## (100) Ca3Pd surface (space group Pnma, No. 62), 7.7 Å film
DFT (r2SCAN) results
calculated bandgap: 0.00 eV

## (110) Hf2NbCN2 surface (space group I4mm, No. 107), 11.2 Å film
optB86b-vdW results
calculated bandgap: 0.00 eV

## MgAg3ZnGa (space group P21/m)
hybrid DFT (HSE06) results
calculated bandgap: 0.00 eV

## GaP (space group P42/mnm), (100) surface, 13.3 Å film
DFT (PBEsol) results
calculated bandgap: 1.35 eV
experimental value: bulk GaP (phase not stated): band gap = 2.26 eV (indirect, approximate)

## TlCdFBr2 (space group P21/m, No. 11)
r²SCAN-L results
calculated bandgap: 3.44 eV

## Ti3SnO (space group Cmcm, No. 63)
PBEsol+DMFT results
calculated bandgap: 0.00 eV

## InAuAs2 (space group C2/m, No. 12)
HISS results
calculated bandgap: 0.00 eV

## NaLiTe (space group Pnma, No. 62)
GAM results
calculated bandgap: 1.89 eV

## (11-20) Ti4TaRu3Cu2 surface (space group R3m, No. 160), 8.7 Å film
hybrid DFT (HSE06) results
calculated bandgap: 0.00 eV

## (11-20) MgZnS2 surface (space group P3m1, No. 156), 7.8 Å film
PBEsol+D3 results
calculated bandgap: 2.90 eV

## BaAg2O2 (space group I41/amd, No. 141)
HSE03 results
calculated bandgap: 2.83 eV

## In4GaP4As (space group I-4m2, No. 119)
DFT (r2SCAN) results
calculated bandgap: 0.95 eV